DFT results

We ran PET-MAD-S 1.6 (machine-learned potential) on YPt4Ag in F-43m and found that its longitudinal sound velocity vl (polycrystalline) is 4.216 km/s, its aggregate shear-wave velocity VS is 2.306 km/s and its θD from the mean sound velocity is 292.9 K.

When orthorhombic Ta2Nb2AsP3 in Pmm2 is calculated with HSEsol, the average DOS within approximately ±0.2 eV of the Fermi level is 0.085 states/eV per atom.